Compound, Symmetry, Functional, Cell volume per atom [Å³/atom]
KRh6As4, #187, DFT-LDA, 15.1
ZnFe7Si4O16, #14, r²SCAN+U, 11.0
AgInI2, #140, r²SCAN+rVV10, 32.5
Nb5AlSb3, #193, r2SCAN meta-GGA, 18.6